{"compound": "low-density a-InGaZnO4 (ρ = 4.75 g/cm³)", "system": "O atom (neighbours Ga at 1.83 Å (which has 4 O), Zn at 1.98 Å (4 O), In at 2.18 Å (3 O); 3.72 Å from the defect) at an O vacancy (charge 0; the missing O was bonded to 3 In; nearest metals In at 1.9 Å, In at 2.0 Å, In at 3.0 Å, Zn at 3.3 Å and In at 3.6 Å), broadening = 1 eV, energy calibrated to expt. ZnO peak", "method": "r2SCAN with a full core hole", "remark": "not checked against measurements; a learned potential made the glass", "peak cross-section of the O K-edge absorption (1st of 3 peaks) [Mb]": 0.95, "peak cross-section of the O K-edge absorption (2nd of 3 peaks) [Mb]": 0.78, "peak cross-section of the O K-edge absorption (3rd of 3 peaks) [Mb]": 0.50}